First-principles data

Within r2SCAN, NiIr5Zn6 (Cmmm) is found to have a color coordinate L* of 75, a redness (a*) of 3, a CIELAB yellow-blue coordinate b* of 0.00 and a C* (CIELAB color) of 3. Ni2Ca2Sr (No. 15) was studied in r2SCAN, where its magnetisation μ_0M equals 0.052 T and its electron spin polarisation at ε_F equals -13 %. Within r2SCAN+rVV10, AlAgSe2 (No. 115) is found to have an Ag 4d orbital occupancy per atom of 9.9, an occupied Ag 4d band center relative to the valence band maximum of -3.30 eV, an Al 3p orbital occupancy per atom of 1.6, a Se 4p orbital occupancy per atom of 4.7 and an occupied Se 4p band center relative to the valence band maximum of -3.13 eV. Cs2GeSe2S (No. 12) was studied in r2SCAN+rVV10, where its energy above hull (E_hull) equals 1 meV atom⁻¹, its cohesion energy equals 3.45 eV/atom and its volumetric mass density equals 4.06 g/cm3. Within r2SCAN+U, Na3MnGa3O8 (R-3m) is found to have an average on-site plus induced spin moment μ_s per Mn of 3 μB. Ag6Se2F (No. 12) was studied in r2SCAN, where its color coordinate L* equals 67, its redness (a*) equals 2, its CIELAB yellow-blue coordinate b* equals -2 and its C* (CIELAB color) equals 3. Within r2SCAN+U+rVV10, Cu2KTeCl8 (No. 2) is found to have an average Bader charge of K of 0.88 e, an average Bader charge of Cu of 0.82 e, an average Bader charge of Te of 1.83 e and an average Bader charge of Cl of -0.54 e. Within r2SCAN, GaAu4Sr2Ge3 (No. 115) is found to have an absorptive part of the interband relative permittivity at 3 eV of 9.2 and an absorptive part of the interband relative permittivity at 5 eV of 6.6. CrCe3N6 (No. 36) was studied in r2SCAN, where its c-axis electron effective mass equals 47 m₀. GdKP4O12 (No. 15) was studied in r2SCAN, where its average Bader charge of K equals 0.91 e, its average Bader charge of Gd equals 2.36 e, its average Bader charge of P equals 3.88 e and its average Bader charge of O equals -1.56 e. Within r2SCAN, Cd2(AsO4)F (C2/c) is found to have a splitting of the top two valence bands of 0.02 eV. EuCo2Al9 (P6/mmm) was studied in r2SCAN, where its avg. Im ε_inter for λ from 800 to 2500 nm equals 22. Within r2SCAN, W3Ta5 (No. 123) is found to have a resistivity–mean free path product along the worst axis of 11.6 ×10⁻¹⁶ Ω m². Within r2SCAN, Al2Ag4Sr3 (No. 12) is found to have a C44 of 11.9 GPa, a C55 of 16.1 GPa, a C66 of 16.8 GPa, a C15 of 2.3 GPa, a C25 of -4.4 GPa and a C35 of -4.1 GPa. Sr4GeBi (No. 15) was studied in r2SCAN, where its net magnetization equals 0.05 μ_B/atom. ZnAu4Ti (No. 12) was studied in r2SCAN (remark: metallic, and in good metals electrons carry most of the heat), where its K/G equals 4.20, its compressional wave velocity equals 3.62 km s⁻¹, its transverse elastic wave velocity v_t equals 1.54 km s⁻¹, its average speed of sound equals 1.74 km s⁻¹, its θ_D equals 203 K and its minimum lattice thermal conductivity κ_min equals 0.57 W/mK. AuInSe2 (P-421m) was studied in r2SCAN+rVV10, where its average Bader charge of Au equals -0.07 e, its average Bader charge of In equals 1.13 e and its average Bader charge of Se equals -0.53 e. Within r2SCAN+rVV10, AgScSnSe4 (Imma) is found to have a color coordinate L* of 63, a redness (a*) of -3, a CIELAB yellow-blue coordinate b* of 0.00 and a C* (CIELAB color) of 3. Within r2SCAN, Sb3O4F (P21/c) is found to have a C44 of 19.9 GPa, a C55 of 13.4 GPa, a C66 of 16.4 GPa, a C15 of -3.9 GPa, a C25 of -2.6 GPa and a C35 of -6.2 GPa. SrZnMnF6 (P312) was studied in r2SCAN+U, where its average volume per atom equals 14.7 A^3/atom. Within r2SCAN, FeOsTe4 (P2/m) is found to have an average volume per atom of 22.3 A^3/atom. Within r2SCAN, Y3Si2 (Immm) is found to have an average volume per atom of 24.0 A^3/atom. Within r2SCAN+rVV10, FrAuNpTe3 (Cmcm) is found to have an average Bader volume of Fr of 42.4 Å³, an average Bader volume of Au of 26.3 Å³, an average Bader volume of Np of 21.8 Å³ and an average Bader volume of Te of 41.5 Å³. Within r2SCAN, Sr3Li4P4 (No. 71) is found to have an average volume per atom of 20.0 A^3/atom.